RuIrO₄ in #113, +3% biaxial strain in the (110) plane
functional: r2SCAN meta-GGA
cell volume per atom: 11.1 Å3/atom

GeSi₃O₈ in #149
functional: r2SCAN meta-GGA
cell volume per atom: 16.2 Å3/atom

WMo₃Te₈ in #25, -1.6% biaxial strain in the (010) plane
functional: rev-vdW-DF2
remark: doubtful
effective mass of electrons: 0.43 m_0

PtAgCu₂ in #166, -1.6% uniaxial strain along [0001]
functional: EAM (force field)
cell volume per atom: 13.7 Å3/atom